Computed values

Formula  System  Functional  Remark  E_sol per Dy (bixbyite Dy2O3 → monoclinic HfO2) [eV per Dy]
a free-standing (001) film of 6 cation layers cut from monoclinic (P21/c) Hf0.5Zr0.5O2  Hf and Zr in alternate planes, 2×1 cell, bare, doped with 2 Dy for Hf and 1 O vacancy per 53 Å² cell, dopants in the middle layers  r2SCAN+rVV10  not checked against measurements  0.530